First-principles data

CrFeSi (space group F-43m) by LDA → calculated energy band gap 0.00 eV
Ni$_2$KTeSe (space group Cmcm, No. 63) by HISS → calculated energy band gap 0.00 eV
IrPTe (space group P2$_1$/c, No. 14) by HSE06 → calculated energy band gap 1.32 eV
Ti6RuCu5 (space group Cmm2), (010) surface, 13.1 Å film by HSE06 → calculated energy band gap 0.00 eV